CsSrBr3 (R-3), (11-20) surface, 8.1 Å film; DFT (r2SCAN); calculated Eg (direct) 4.905 eV